{"formula": "InBi", "sg": "P4/nmm", "xc": "DFT (PBEsol)", "density of states within about 0.4 eV of the Fermi level [states/eV per atom]": 0.341}
{"formula": "WSiC2", "sg": "R3m", "xc": "BEEF-vdW", "density of states within about 0.4 eV of the Fermi level [states/eV per atom]": 0.368}
{"formula": "γ-Ti3O5", "xc": "DFT (LDA)", "density of states within about 0.4 eV of the Fermi level [states/eV per atom]": 0.713}
{"formula": "Li2IrSi3", "sg": "P63/mmc", "xc": "DFT (r2SCAN)", "density of states within about 0.4 eV of the Fermi level [states/eV per atom]": 0.274}
{"formula": "Y3Mg8Ca", "sg": "P3m1", "case": "Ti atom occupying an Y lattice site (Ti_{Y}) (next to 3 Ca, 12 Mg and 1 Y), substitution level 1/9", "xc": "BLYP", "density of states within about 0.4 eV of the Fermi level [states/eV per atom]": 1.024, "spin polarisation near the Fermi level [%]": 5.62, "largest spin moment on one atom [μB]": 1.919}
{"formula": "FeTa2B2", "sg": "P4/mbm", "case": "neutral vacancy on the Fe sublattice (V_{Fe}), simulation box of 30 atoms", "xc": "mTASK", "density of states within about 0.4 eV of the Fermi level [states/eV per atom]": 0.299, "spin polarisation near the Fermi level [%]": 5.20, "net spin moment of the cell [μB]": 10.99, "largest spin moment on one atom [μB]": 2.596}
{"formula": "MgZr6Sn", "sg": "P-6m2", "case": "neutral Sn interstitial, 24-atom cell", "xc": "DFT (LDA)", "density of states within about 0.4 eV of the Fermi level [states/eV per atom]": 1.044}
{"formula": "Cu2SrO3", "sg": "Cmmm", "case": "Lu atom occupying a Sr lattice site (Lu_{Sr}), substitution level 1/6", "xc": "r²SCAN+D3(BJ)", "density of states within about 0.4 eV of the Fermi level [states/eV per atom]": 0.311}